With r²SCAN, we obtain for In<sub>3</sub>ScN<sub>4</sub> (P3m1, trigonal) a lattice constant a of 3.544 Å, a lattice constant c of 11.23 Å, a density of 6.055 g/cm³ and a mean distance to the nearest neighbour of 2.137 Å.